DFT results

Task: estimate the r2SCAN meta-GGA result for platinum impurity atoms dissolved in MoN [Pnma] (chemical potentials bounded by the elemental phases or spontaneous vacancy formation, competing compounds not considered) (remark: not checked against measurements; the perfect host can distort, which makes this less sure; this route is in doubt).
Answer: equilibrium activation energy of diffusion as an interstitial, from its most stable site (Mo-rich) 6.93 eV and equilibrium activation energy of diffusion as an interstitial, from its most stable site (N-rich) 7.95 eV

Task: estimate the r2SCAN meta-GGA result for dissolved V in ZrB2 [P6/mmm] (rich limits set by the pure elements or spontaneous vacancies, ignoring other compounds) (remark: not checked against measurements; may not be converged with the cell's size; this route is in doubt).
Answer: equilibrium activation energy of diffusion as an interstitial, from its most stable site (Zr-rich) 9.18 eV and equilibrium activation energy of diffusion as an interstitial, from its most stable site (B-rich) 12.38 eV

Task: estimate the RPBE on r²SCAN geometries result for beryllium impurity atoms dissolved in TiB2 [P6/mmm] (chemical potentials bounded by the elemental phases or spontaneous vacancy formation, competing compounds not considered) (remark: not checked against measurements; may not be converged with the cell's size; this route is in doubt).
Answer: equilibrium activation energy of diffusion as an interstitial, from its most stable site (Ti-rich) 6.68 eV and equilibrium activation energy of diffusion as an interstitial, from its most stable site (B-rich) 5.38 eV

Q: What does optB86b-vdW on r²SCAN geometries give for magnesium impurity atoms dissolved in MoP [P-6m2] (chemical potentials bounded by the elemental phases or spontaneous vacancy formation, competing compounds not considered) (remark: not checked against measurements)?
A: The equilibrium activation energy of diffusion as an interstitial, from its most stable site (Mo-rich) is 5.26 eV and the equilibrium activation energy of diffusion as an interstitial, from its most stable site (P-rich) is 6.63 eV.

Task: estimate the r2SCAN meta-GGA result for chromium impurity atoms dissolved in ZrSi2 [Cmcm] (chemical potentials bounded by the elemental phases or spontaneous vacancy formation, competing compounds not considered) (remark: not checked against measurements).
Answer: equilibrium activation energy of diffusion as an interstitial, from its most stable site (Zr-rich) 3.50 eV and equilibrium activation energy of diffusion as an interstitial, from its most stable site (Si-rich) 3.30 eV

Q: What does PBEsol on r²SCAN geometries give for germanium impurity atoms dissolved in TaN [P-62m] (chemical potentials bounded by the elemental phases or spontaneous vacancy formation, competing compounds not considered) (remark: not checked against measurements; may not be converged with the cell's size; this route is in doubt)?
A: The equilibrium activation energy of diffusion as an interstitial, from its most stable site (Ta-rich) is 7.96 eV and the equilibrium activation energy of diffusion as an interstitial, from its most stable site (N-rich) is 10.65 eV.

Task: estimate the PBEsol on r²SCAN geometries result for rhenium impurity atoms dissolved in WC [P-6m2] (chemical potentials bounded by the elemental phases or spontaneous vacancy formation, competing compounds not considered) (remark: not checked against measurements).
Answer: equilibrium activation energy of diffusion as an interstitial, from its most stable site (W-rich) 13.03 eV and equilibrium activation energy of diffusion as an interstitial, from its most stable site (C-rich) 13.53 eV

Q: What does RPBE on r²SCAN geometries give for sodium impurity atoms dissolved in ZrC [Fm-3m] (chemical potentials bounded by the elemental phases or spontaneous vacancy formation, competing compounds not considered) (remark: not checked against measurements)?
A: The equilibrium activation energy of diffusion as an interstitial, from its most stable site (Zr-rich) is 3.11 eV and the equilibrium activation energy of diffusion as an interstitial, from its most stable site (C-rich) is 3.99 eV.